First-principles data

compound & space group & case & functional & remark & result \\
\hline
Ag2CdGeS4 & Pmn21 & Sb on Ge's site & r²SCAN with HSE06 band edges & - & unpaired electrons (charge +1) 0.00; unpaired electrons (charge 0) 1; unpaired electrons (charge -1) 0.00 \\
3R-MoTe$_2$ & - & F replacing Te, at (0, 0, 0.25), Wyckoff 3a & r²SCAN+rVV10 with HSE06 band edges & - & unpaired electrons (charge +1) 0.00; unpaired electrons (charge 0) 1; unpaired electrons (charge -1) 0.00 \\
BaSr2O3 & P-3m1 & Ba vacancy & r²SCAN with HSE06 band edges & further charges may be stable & unpaired electrons (charge 0) 0.00; unpaired electrons (charge -1) 1; unpaired electrons (charge -2) 0.00 \\
monoclinic ordered In$_{0.75}$Al$_{0.25}$N & Cm, No. 8 & Fe replacing In, at (0, 0, 0), Wyckoff 2a & r²SCAN with HSE06 band edges & - & unpaired electrons (charge +2) 3; unpaired electrons (charge +1) 4; unpaired electrons (charge 0) 5 \\